Compound  Space group  Theory  Remark  Result
monoclinic Cu2SiS3  Cc  r2SCAN  signs depend on the cell's orientation  nonlinear optical coefficient d33 -97.2 pm/V; nonlinear optical coefficient d11 -59.8 pm/V; nonlinear optical coefficient d32 -31.0 pm/V; nonlinear optical coefficient d13 20.3 pm/V; nonlinear optical coefficient d31 -11.7 pm/V; nonlinear optical coefficient d12 -4.97 pm/V
Ca4Al6O12S  I-43m, no. 217  r2SCAN  signs depend on the cell's orientation  nonlinear optical coefficient d14 -0.56 pm/V
LiGe2N3  Cmc21, no. 36  r2SCAN  signs depend on the cell's orientation  nonlinear optical coefficient d31 4.67 pm/V; nonlinear optical coefficient d33 -4.47 pm/V; nonlinear optical coefficient d32 1.75 pm/V
Zn2P2S7  C2, no. 5  r2SCAN  signs depend on the cell's orientation  nonlinear optical coefficient d16 -19.7 pm/V; nonlinear optical coefficient d23 15.8 pm/V; nonlinear optical coefficient d14 6.24 pm/V; nonlinear optical coefficient d22 -2.13 pm/V
Hf2(PO4)2(SO4)  Cc, no. 9  r2SCAN  signs depend on the cell's orientation  nonlinear optical coefficient d32 0.43 pm/V; nonlinear optical coefficient d31 -0.40 pm/V; nonlinear optical coefficient d11 -0.24 pm/V; nonlinear optical coefficient d13 0.18 pm/V; nonlinear optical coefficient d12 -0.09 pm/V; nonlinear optical coefficient d33 0.00 pm/V
21H-SiC  P3m1, no. 156  r2SCAN  signs depend on the cell's orientation  nonlinear optical coefficient d33 10.8 pm/V; nonlinear optical coefficient d31 -5.68 pm/V; nonlinear optical coefficient d22 1.13 pm/V
ZnIn2TeSe3  P1, no. 1  r2SCAN  signs depend on the cell's orientation  nonlinear optical coefficient d14 -52.5 pm/V; nonlinear optical coefficient d31 -8.08 pm/V; nonlinear optical coefficient d32 -7.79 pm/V; nonlinear optical coefficient d16 6.50 pm/V; nonlinear optical coefficient d13 5.60 pm/V; nonlinear optical coefficient d22 -4.67 pm/V
Mg2Sn2AsP3  C2  r2SCAN  signs depend on the cell's orientation  nonlinear optical coefficient d16 -49.6 pm/V; nonlinear optical coefficient d23 48.2 pm/V; nonlinear optical coefficient d14 40.6 pm/V; nonlinear optical coefficient d22 1.78 pm/V